Simulation summary

r2SCAN on HSE06 geometries predicts that Nb(Zr) in monoclinic zirconia [P2_1/c, No. 14] (charge -1, spin 1, about C1 symmetry, nucleus: Zr with 7 O at 2.05 to 2.29 Å, 3.43 Å from the atom with the most spin) (remark: hardly checked against measurements for such a metal; the isotropic part is numerically unsure by about 3 MHz; the isotropic part lacks core polarization; in a test radical the isotropic part was over 25% off the all-electron value) has an isotropic hyperfine parameter a for zirconium-91 of -1.56 MHz. PBEsol on HSE06 geometries predicts that Al on Hf's site next to Ta on Hf's site in HfZrO4 [Pc] (polar orthorhombic phase, Hf and Zr in alternate (001) planes, charge +1, spin 1/2, about C1 symmetry, nucleus: Zr with 7 O at 2.01 to 2.37 Å, 2.37 Å from the atom with the most spin) (remark: the isotropic part is numerically unsure by about 3 MHz; the isotropic part lacks core polarization) has an isotropic hyperfine parameter a for zirconium-91 of 2.75 MHz.